Simulation summary

At the DFT-LDA level, the zirconium vanadium molybdenum germanide Zr3VMo2Ge4 (Amm2) (remark: doubtful: it includes the strain energy of another functional's geometry) shows an energy relative to the composition-weighted average of V2MoGe2 and Zr2MoGe2 in their P4/mbm forms of 37.67 meV per atom.